Computed values

baddeleyite-type hafnium oxide, hydrogen interstitial neighboring a zirconium-for-hafnium substitution, N↑ − N↓ equivalent to 1 μB at q = 0 and 0 μB at q = -1, higher-lying local minimum at q = -1 / DD-r2SCAN + one-dimensional multiphonon theory with HSE06 coupling (remark: one charge is never the lowest (negative U); a lower electronic state was found; near or past the s-wave limit, so it only shows fast capture; such values missed their lab check badly, and real capture can be far faster) / direct multiphonon capture cross-section at 300 K (electron capture at charge 0): 3.7e-14 cm²
wurtzite gallium nitride (space group P63mc), germanium-for-nitrogen substitution, N↑ − N↓ equivalent to 3 μB at q = +2 and 2 μB at q = +1, higher-lying local minimum at q = +1 / HSE06 + one-dimensional multiphonon theory (remark: the carrier changes its orbital on the way; such values missed their lab check badly, and real capture can be far faster) / direct multiphonon capture cross-section at 300 K (hole capture at charge +1): 2.4e-18 cm² / direct multiphonon capture cross-section at 150 K (hole capture at charge +1): 2.9e-19 cm² / direct multiphonon capture cross-section at 450 K (hole capture at charge +1): 7.2e-18 cm² / direct multiphonon capture coefficient at 300 K (hole capture at charge +1): 2.4e-11 cm³/s / activation energy of the capture cross-section near 300 K (hole capture at charge +1): 0.07 eV
4H-silicon carbide, carbon vacancy neighboring a chlorine-for-carbon substitution, hh configuration (hexagonal C site + hexagonal C site), total magnetic moment 1 μB for q = 0 and 0 μB for q = -1 / r2SCAN + one-dimensional multiphonon theory with HSE06 coupling (remark: from an extrapolated curve; other routes probably dominate; such values missed their lab check badly, and real capture can be far faster) / direct multiphonon capture cross-section at 300 K (hole capture at charge -1): 5e-24 cm²
beta-silicon nitride, nitrogen interstitial, N↑ − N↓ equivalent to 0 μB at q = -1 and 1 μB at q = -2, higher-lying local minimum at q = -1 / HSE06 + one-dimensional multiphonon theory (remark: one charge is never the lowest (negative U); such values missed their lab check badly, and real capture can be far faster) / direct multiphonon capture cross-section at 300 K (electron capture at charge -1): 4.3e-21 cm² / direct multiphonon capture cross-section at 150 K (electron capture at charge -1): 2.6e-22 cm² / direct multiphonon capture cross-section at 450 K (electron capture at charge -1): 3.1e-20 cm² / direct multiphonon capture coefficient at 300 K (electron capture at charge -1): 6e-14 cm³/s / activation energy of the capture cross-section near 300 K (electron capture at charge -1): 0.12 eV
beta-gallium oxide (space group C2/m), gallium vacancy, 4-coordinate Ga site, mean Ga–O bond length 1.84 Å, spin-only moments 1 μB (charge -2) and 0 μB (charge -3), charge -3 in a higher-lying local minimum / HSE06 + one-dimensional multiphonon theory (remark: one charge is never the lowest (negative U); an unsure charge correction; such values missed their lab check badly, and real capture can be far faster) / direct multiphonon capture cross-section at 300 K (electron capture at charge -2): 1.5e-19 cm² / direct multiphonon capture cross-section at 150 K (electron capture at charge -2): 1.3e-20 cm² / direct multiphonon capture cross-section at 450 K (electron capture at charge -2): 5.2e-19 cm² / direct multiphonon capture coefficient at 300 K (electron capture at charge -2): 3.4e-12 cm³/s / activation energy of the capture cross-section near 300 K (electron capture at charge -2): 0.08 eV
diamond cubic silicon, hydrogen interstitial neighboring a substitutional zinc atom, spin magnetic moments of 1 and 0 μB in charge states 0 and -1, respectively / HISS + one-dimensional multiphonon theory with HSE06 coupling (remark: from an extrapolated curve; other routes probably dominate; such values missed their lab check badly, and real capture can be far faster) / direct multiphonon capture cross-section at 300 K (electron capture at charge 0): 9e-24 cm²
alpha-quartz silica, magnesium-for-silicon substitution, spin magnetic moments of 0 and 1 μB in charge states 0 and -1, respectively / HISS + one-dimensional multiphonon theory with HSE06 coupling (remark: it has rearranged away from the named sites; a lower electronic state was found; one vibration describes it poorly; near or past the s-wave limit, so it only shows fast capture; such values missed their lab check badly, and real capture can be far faster) / direct multiphonon capture cross-section at 300 K (hole capture at charge -1): 2e-16 cm²